DFT results

| Compound | Space group | Method | Average high-frequency dielectric constant | Long-wavelength refractive index n<sub>∞</sub> averaged over polarisation directions |
|---|---|---|---|---|
| sodium antimonite | C2/c, #15 | r2SCAN | 4.080 | 2.020 |